First-principles data

Q: What does r²SCAN+rVV10 give for SrBi2O6 [P-31m]?
A: The ρ_calc is 7.03 g/cm³, the decomposition energy ΔEd (compound minus competing phases) is 34 meV atom⁻¹ and the cohesive energy of the solid is 4.23 eV per atom.

Q: What does DFT-r2SCAN give for rhombohedral Y3Pd2 [No. 148]?
A: The ρ_calc is 6.49 g/cm³, the decomposition energy ΔEd (compound minus competing phases) is 13 meV atom⁻¹, the cohesive energy of the solid is 4.84 eV per atom and the total DOS at the Fermi energy is 1.03 per eV per atom.